Within optB88-vdW, AlBN2 (space group P-4m2, No. 115) is found to have a theoretical band gap Eg of 3.24 eV.
Li2O (space group Pnma) (+1.6% uniaxial strain along [100], other dimensions held) was studied in LC-ωPBE, where its theoretical band gap Eg equals 13.11 eV. Experimentally, unstrained Li2O (Fm-3m) has a band gap of 8.0 eV (single crystal).